DFT results

formula, case, theory, remark, (+1/0) charge transition level above the VBM of GaN [eV], (0/-1) charge transition level above the VBM of GaN [eV]
V_N near the SiO2/GaN interface on the polar faces of GaN, "3.9 Å into the GaN from interface 1, the Ga face, (0001), of GaN against SiO2, at a site bonded to 4 Ga", HISS, one site in one model; the same calculation in HSE06 missed its lab check, 3.40, 3.40